DFT results

Task: estimate the r2SCAN meta-GGA result for the (010) surface of ZnSiPAs (space group Cc) (7.7 Å film).
Answer: conduction band minimum below the vacuum level 4.59 eV

Q: What does DFT (PBE) give for the rhombohedral Al2CS(11-20) surface (space group R3m) (6.9 Å thick film)?
A: The conduction band minimum below the vacuum level is 3.72 eV.

Task: estimate the HSE06@PBE result for the (10-10) surface of Ga5AlN6 (space group P31m) (9.5 Å film).
Answer: conduction band minimum below the vacuum level 3.47 eV

Q: What does DFT (PBE) give for the (100) surface of Ga4AlP5 (space group I-4) (8.7 Å film)?
A: The conduction band minimum below the vacuum level is 3.42 eV.

Task: estimate the DFT (PBE) result for the rhombohedral YAgF4(11-20) surface (space group R-3m) (4.0 Å thick film).
Answer: conduction band minimum below the vacuum level 3.83 eV

Task: estimate the DFT-LDA result for the (11-20) surface of Cd2Hg2ZnTe5 (space group R3m) (9.3 Å film).
Answer: conduction band minimum below the vacuum level 4.28 eV

Task: estimate the DFT-LDA result for a two-dimensional crystal of rhombohedral GeSb2Se4 (space group R3m) (layer count 1) (remark: doubtful).
Answer: conduction band minimum below the vacuum level 5.10 eV

Q: What does r²SCAN+rVV10 give for the monoclinic Li2GaAlO4(010) surface (space group C2/m) (5.7 Å thick film)?
A: The conduction band minimum below the vacuum level is 2.83 eV.